Calculated properties

(SCl2)(Br2) in Pmmn
functional: r2SCAN+rVV10
net magnetic moment: 0.00 μB/atom

potassium hexachloroniobate(V) in F-43m
functional: r2SCAN+rVV10
net magnetic moment: 0.00 μB/atom

Li2TiS3 in Fddd
functional: r2SCAN+rVV10
net magnetic moment: 0.00 μB/atom

Tl4OBr2 in P21/m
functional: r²SCAN
net magnetic moment: 0.00 μB/atom